DFT results

We ran DFT-PBEsol on C_{In} in zinc-blende indium phosphide (charge -1, C relaxed off the site) (remark: rough, as its electronic state depends on the k-points; the force constants are rough) and found that its C–P stretching force constant for the 3 nearest P atoms among the neighbors of C and of its initial site is 10.3 eV/Å² and its longitudinal spring constant between carbon and its 4th nearest phosphorus atom among the neighbors of its relaxed and initial positions is 0.2 eV/Å².